atomic O adsorbed on Si-terminated NbSi<sub>2</sub>(10-12) precovered with 13.7 Si per nm², 1.53 nm² cell
functional: rev-vdW-DF2
remark: the layer has a lower arrangement that the search missed
smallest bond length between O of the adsorbate and Si of the surface: 1.70 Å